bare (110)-oriented copper surface, ordered monolayer of the phosphonic acid C4H11O3P (R-PO(OH)2 → RPO3H* + ½ H2, R = butyl), 3.19 molecules per nm², 2 per cell | rev-vdW-DF2 (remark: this kind of calculation missed its lab check; such changes were mostly too negative; a thicker slab binds a little more weakly) | work function shift relative to the uncoated surface -0.95 eV
O-adsorbed cubic TaN(100) (θ = 20.8 O/nm², initially adsorbate-free surface), reaction O(g) → O(surface), 0.77 nm² cell | rev-vdW-DF2//r2SCAN+rVV10 (remark: not checked against measurements; a rebuilt layer, which a real surface needn't reach; r2SCAN+rVV10's magnetism here may be an artefact; the slab may be too thin; the starting surface has a lower form) | integral reaction energy at this coverage, averaged from zero coverage -7.19 eV
AlH₃(N(CH₃)₃) on Pt(111) | detailed balance with unit sticking on rev-vdW-DF2 (remark: this method missed its lab check on binding energies) | log10 k_des(200 °C) in s⁻¹ 10.4 | log10 k_des(300 °C) in s⁻¹ 11.3 | log10 k_des(400 °C) in s⁻¹ 11.8
single interstitial Co atom in a-Na₂Si₂O₅, mean over cells' lowest sites | PBEsol on r2SCAN geometries (remark: not checked against measurements; a learned potential made the glass; inside a band) | (3+/2+) defect level above the top of the valence band -0.49 eV
amorphous In-Ga oxide (In:Ga = 1:5), O atom (bonded to 3 Ga; 2.98 Å from the defect) at interstitial H (charge -1; as a hydroxyl; nearest metals Ga at 2.2 Å, Ga at 2.4 Å, In at 2.7 Å, In at 3.0 Å and Ga at 3.2 Å) | DFT-r2SCAN (remark: not checked against measurements; a learned potential made the glass; metals trap two of the electrons, and in HSE06 such forms are almost never as stable as charge +1; includes a lasting rearrangement of the glass; without the cell's charged background, about 0.2 eV higher per unit of positive charge; with the core hole its sign may differ) | initial-state O 1s binding energy relative to the average for oxygen in the defect-free film -0.20 eV | change in the atom's initial-state O 1s binding energy on introducing the defect 0.15 eV
monoclinic ZrO2 (P21/c), Cr on Zr's site, charge -2, spin 2, about C1 symmetry, nucleus: O with 3 Zr at 2.07 to 2.16 Å, 2.78 Å from the atom with the most spin | DFT-HSE06 | ¹⁷O HFC principal value A_ii (lowest in magnitude) -3.62 MHz | intermediate-magnitude principal value of the ¹⁷O hyperfine tensor -3.63 MHz | ¹⁷O HFC principal value A_ii (greatest in magnitude) -5.80 MHz | core spin-polarisation contribution to A_iso(¹⁷O) 0.23 MHz
F on O's site in amorphous InGaZnO4, charge +1, as a fluoride ion, with F bonded to Ga at 1.85 Å, In at 2.33 Å, Zn at 2.44 Å | DFT-r2SCAN (remark: a learned potential made the glass) | highest harmonic vibrational frequency of the defect atoms (host fixed) 485 cm⁻¹ | Bader partial charge on that fluorine -0.80 e
atomic F on the Mo/Si-terminated tetragonal MoSi2(110) surface, 1.9 F atoms/nm², most stable site | BEEF-vdW on rescaled rev-vdW-DF2 geometries (remark: the same calculation in rev-vdW-DF2 missed its lab check on pure metals) | F adsorption energy relative to gas-phase HF − ½ H₂, negative when exothermic -1.02 eV
step AlI₃* → AlI₂* + I* on Cp-precovered NiAl(110) (Al/Ni termination, 3.7 Cp nm⁻²), 1.64 nm² cell | rev-vdW-DF2 (remark: this method missed its lab check on clean surfaces' barriers; the barrier may be too high, as the path starts above the reactants' lowest state; the saddle has no imaginary mode on a rigid slab; it binds differently on the clean surface; the clean surface's cell may differ in width; the clean surface's value is doubtful) | difference in gas-referenced transition-state energy between the covered and clean surfaces (covered − clean) 2.27 eV
IrF₆* on Si-terminated IrSi(011) (b < a < c) at a preadsorbed I coverage of 7.6 nm⁻², 1.57 nm² cell | optB88-vdW//rev-vdW-DF2 (remark: the same calculation in rev-vdW-DF2 missed its lab check on clean surfaces; the layer rearranges into a higher form than its reference, and a lower one may exist) | binding energy to the surface (negative if bound) -2.46 eV
bixbyite In2O3 (Ia-3), Hg on In's site, on the In site with 6 O neighbours at a mean 2.19 Å, net spin 0 μB at charge +1 and 1 μB at charge 0 | DFT-r2SCAN (remark: the host also self-traps holes; such barriers missed their lab check, and real ones can be far lower) | hole capture barrier E_b (classical, CCD, initial charge state q = 0) 0.02 eV | hole capture barrier from Marcus theory (initial charge state 0) 0.03 eV
the product complex of the gas-phase ligand exchange RuCl4 + Zn(C2H5)2 → Ru(C2H5)Cl3 + Zn(C2H5)Cl, singlet | ωB97M-V//ωB97X-D3(BJ) (remark: not checked against measurements; a ground state's spin is unsure) | enthalpy minus the summed enthalpies of the isolated reactants, all at 298 K -241.7 kJ mol⁻¹
Si₃N₄/Al₀.₂₅Ga₀.₇₅N (polar faces), N atom (bonded to 2 Si at 1.73 to 1.76 Å and 1 Al at 1.95 Å; 0.0 Å from the defect's centre; 1.1 Å into the amorphous Si3N4 from the interface at the metal face (0001) of Al0.25Ga0.75N) at an N dangling bond (backed by two Si and one Al) (charge 0; spin moment 1 μB; 1.1 Å into the amorphous Si3N4 from the interface at the metal face (0001) of Al0.25Ga0.75N) in a stack | HSE06 ΔSCF (remark: atoms' shifts narrowly missed their lab check; one small model of the interface; the mean of any spin-split line; the carrier is trapped on other atoms nearby; includes this model's interface dipole) | N 1s CLS vs. the mean BE in the defect-free Al₀.₂₅Ga₀.₇₅N interior -0.56 eV
adsorbed CCHCHCHCHCC splitting into adsorbed CHCHCHC and CHCC on θ-CuAl₂(101) (Al/Cu-terminated) | optB88-vdW//rev-vdW-DF2 (remark: the same calculation in rev-vdW-DF2 missed its lab check; the surface itself rearranges; the barrier may be far too high, as the path may not begin at the reactant's lowest pose) | transition-state energy relative to the adsorbed reactant 1.27 eV
the reaction Ru(CH2CHCHCH2)(PhEt)* + O* → Ru(cyclo[C(CHCH3)CHCHCHCHCH])(CH2CHCHCH2)* + OH* on Ru(0001) precovered with 5.0 O per nm², 1.59 nm² cell, PhEt: ethylbenzene | harmonic transition-state theory on optB88-vdW//rev-vdW-DF2 (remark: the same calculation in rev-vdW-DF2 missed its lab check on clean surfaces' barriers; a pose with a barely broken bond is lower; an adsorbed state may be short-lived; may be too fast, as any rise to the separated fragments isn't counted) | log10 of the site-normalized forward rate constant in s⁻¹ at unit coverages, 200 °C 2.8 | log10 of the site-normalized forward rate constant in s⁻¹ at unit coverages, 300 °C 4.6 | log10 of the site-normalized forward rate constant in s⁻¹ at unit coverages, 400 °C 5.8
silicon dangling bond with C_2O back-bonds near the interface of a SiO₂ layer on 3C-SiC(001), 0.8 Å into the 3C-SiC from interface 1, total charge 0, reaction: Si• + H2 → Si-H + H | DFT-r2SCAN (remark: one path at one site in one model; the products have a lower arrangement; the same calculation in HSE06 missed its lab check) | reverse energy barrier 0.04 eV
α-quartz SiO₂, C at the O position complexed with P at the Si position (C_{O}–P_{Si}), net spin 1 μB at charge +2 and 2 μB at charge +1, in a metastable form at charge +1 | DFT-HSE06 (remark: one charge is never the lowest (negative U); it has rearranged away from the named sites; a lower electronic state was found; the pair isn't bound at some charges; such values missed their lab check) | E(q = +2, R_eq of q = +1) − E(q = +2, R_eq of q = +2) 2.01 eV | E(q = +1, R_eq of q = +2) − E(q = +1, R_eq of q = +1) 2.92 eV
aqueous Hf(OH)F2-OHf(OH)3, before any attack on the bond shown by the dash | ωB97M-V/SMD//B3LYP-D4 | Hf–O(leaving group) Wiberg bond index 0.97 | IAO net charge q(Hf) of the central atom 1.98 e | leaving O atom charge (IAO) -0.85 e | E_HOMO -11.119 eV | LUMO energy level (E_LUMO, potentially a diffuse state) 0.502 eV
gaseous [AlI3]2, name: aluminium triiodide dimer | G0W0@ωB97X-D3(BJ)//ωB97X-D3(BJ) (remark: not checked against measurements) | binding energy of occupied level 8 counted down from the HOMO, degenerate levels counted once 11.6 eV | binding energy of occupied level 9 counted down from the HOMO, degenerate levels counted once 12.3 eV | binding energy of occupied level 10 counted down from the HOMO, degenerate levels counted once 12.6 eV | binding energy of occupied level 11 counted down from the HOMO, degenerate levels counted once 14.6 eV | binding energy of occupied level 12 counted down from the HOMO, degenerate levels counted once 21.1 eV | binding energy of occupied level 13 counted down from the HOMO, degenerate levels counted once 22.1 eV
A-La₂O₃, Hf at the La position complexed with Zr at the La position (Hf_{La}–Zr_{La}), charge +2, on the O site with 4 La at 2.37 to 2.45 Å | DFT-r2SCAN (remark: such values missed their lab check) | initial-state O 1s core-level binding energy shift relative to the pristine crystal for an atom 1.3 Å from the defect center 0.37 eV | initial-state O 1s core-level binding energy shift relative to the pristine crystal for an atom 1.8 Å from the defect center 0.53 eV | O 1s binding-energy shift from the defect-free crystal in the initial-state approximation (average of 2 atoms 2.6 Å from the defect center) 0.36 eV | O 1s binding-energy shift from the defect-free crystal in the initial-state approximation (average of 2 atoms 3.1 Å from the defect center) 0.59 eV | initial-state O 1s core-level binding energy shift relative to the pristine crystal for an atom 3.5 Å from the defect center -0.07 eV | O 1s binding-energy shift from the defect-free crystal in the initial-state approximation (average of 2 atoms 3.9 Å from the defect center) 0.49 eV
AgCl(100), top Ag atom (originally bonded to 4 Cl) carrying 1 Br (the surface has 1 Cl fewer), 1.81 nm² cell | r2SCAN+rVV10 (remark: the whole slab distorted, so it may not be the real surface) | Ag Bader charge 0.56 e | outward relaxation of the Ag atom -0.04 Å | d_min(Ag–surface) 2.59 Å | CN of Ag to the surface (remaining bonds, excluding ligands) 2
gas-phase oxidative addition of HI to the rhodium complex Rh(hfac)(CO)₂, yielding RhH(hfac)I(CO)₂, hfac: hexafluoroacetylacetonate | transition-state theory with Eckart tunneling on PW6B95-D3(BJ)//ωB97X-D3(BJ) (remark: the same calculation in ωB97M-V missed its lab check on rates; may be far slower at low pressure) | common logarithm of the high-pressure limiting rate coefficient in cm³ molecule⁻¹ s⁻¹ at 100 °C -20.0 | common logarithm of the high-pressure limiting rate coefficient in cm³ molecule⁻¹ s⁻¹ at 200 °C -18.7 | common logarithm of the high-pressure limiting rate coefficient in cm³ molecule⁻¹ s⁻¹ at 300 °C -17.9 | common logarithm of the high-pressure limiting rate coefficient in cm³ molecule⁻¹ s⁻¹ at 400 °C -17.2
In vacancy near the interface of pseudomorphic In₀.₅Ga₀.₅As on InP(001), 2.2 Å into the In0.5Ga0.5As from interface 1, at a site bonded to 4 As | TASK (remark: one site in one model; the defect moves or rebonds away from this site; the same calculation in HSE06 missed its lab check) | effective correlation energy U (negative for negative-U behavior), charge state +2 -0.54 eV
gas-phase protolysis Pt(MeCp)(CH3)2F + HF → Pt(MeCp)(CH3)F2 + CH4 | transition-state theory with Eckart tunneling on ωB97M-V//ωB97X-D3(BJ) (remark: this method missed its lab check on rates; part of the path wasn't followed, so the barrier may be higher) | log10 P_rxn (per collision, T = 100 °C, high-pressure limit) -25.8 | log10 P_rxn (per collision, T = 200 °C, high-pressure limit) -21.2 | log10 P_rxn (per collision, T = 300 °C, high-pressure limit) -18.2 | log10 P_rxn (per collision, T = 400 °C, high-pressure limit) -16.0
Al–N(CH₃)₂ bond cleavage in Al(N(CH₃)₂)(CH₃)* to Al(CH₃)* + N(CH₃)₂* on the Al-terminated (110) surface of D023-ZrAl₃ | harmonic transition-state theory on r2SCAN+rVV10//rev-vdW-DF2 (remark: the same calculation in rev-vdW-DF2 missed its lab check on barriers) | lg(k_fwd/s⁻¹) at 200 °C 5.1 | lg(k_fwd/s⁻¹) at 300 °C 6.5 | lg(k_fwd/s⁻¹) at 400 °C 7.5 | log10 k_b (s⁻¹ per site, unit coverages) at 300 °C 5.0
amorphous phase of In-Ga-Zn-O with 2:3:1 cation stoichiometry, O atom (bonded to 1 In, 1 Ga and 1 Zn; 3.12 Å from the defect) at an O vacancy (charge +2; the missing O was bonded to 1 In, 1 Ga and 1 Zn; nearest metals Zn at 2.3 Å, In at 2.4 Å, Ga at 2.6 Å, In at 3.0 Å and In at 3.2 Å) | DFT-r2SCAN (remark: not checked against measurements; a learned potential made the glass; includes a lasting rearrangement of the glass; without the cell's charged background, about 0.2 eV higher per unit of positive charge; with the core hole its sign may differ) | initial-state O 1s binding energy relative to the average for oxygen in the defect-free film -0.34 eV | change in the atom's initial-state O 1s binding energy on introducing the defect 0.11 eV
wurtzite GaN (P6₃mc, hexagonal), Fe at the Ga position complexed with O at the N position (Fe_{Ga}–O_{N}), charge +1, spin 5/2, about Cs symmetry | DD-PBE0 on HSE06 geometries | summed spin population Σρ(Fe) 4.08 electrons | summed spin population Σρ(Ga) 0.11 electrons | summed spin population Σρ(N) 0.70 electrons | summed spin population Σρ(O) 0.11 electrons
single interstitial Co atom in a-ZrSiO₄, charge -1, mean over cells' lowest sites | DFT-r2SCAN (remark: this method missed its lab check; a learned potential made the glass) | NN distance around Co 1.88 Å
bromellite (BeO), Se at the O position (Se_{O}) | DFT-HSE06 | d_min(Se–O), q = +6 1.73 Å | Se displacement from the ideal lattice site, charge state +6 1.27 Å | d_min(Se–O), q = +4 1.83 Å | Se displacement from the ideal lattice site, charge state +4 0.60 Å | d_min(Se–O), q = +2 1.91 Å | Se displacement from the ideal lattice site, charge state +2 0.27 Å
Ru2Al3 (I4/mmm), La migration by the vacancy mechanism, on Ru's site, paired with a vacancy of Ru | DFT-r2SCAN (remark: this method missed its lab check) | Q at fixed vacancy concentration 2.37 eV
5-atom Bi cluster on bare β-Mo₂N(001), lowest form found, unreacted with the surface | r2SCAN+rVV10 (remark: this method missed its lab check; a much lower form may have been missed; the slab's magnetism may be an artefact) | energy per atom to break the cluster up completely into isolated adatoms on the surface -0.41 eV | detachment energy of one atom to an isolated adatom -0.32 eV | binding energy per atom relative to free atoms (positive = bound) 3.77 eV | energy to split into supported clusters of 3 and 2 atoms 0.75 eV
clean InSb (110), reaction Zn(CH3)2(g) → ZnCH3* + CH3* (dissociative adsorption; ZnCH3 goes to the Sb atom and CH3 to the In atom) at two bonded surface atoms (bare In and bare Sb), 1.80 nm² cell | transition-state theory on RPBE//r2SCAN+rVV10 (remark: r2SCAN+rVV10 missed its lab check on barriers; a lower path may exist) | log10 of the rate in s⁻¹ per unoccupied site for gas-phase reactant at 1 Torr crossing the barrier at 300 °C -4.7 | log10 of the rate in s⁻¹ per unoccupied site for gas-phase reactant at 1 Torr crossing the barrier at 400 °C -3.7 | log10 of the rate in s⁻¹ per unoccupied site for gas-phase reactant at 1 Torr crossing the barrier at 500 °C -2.9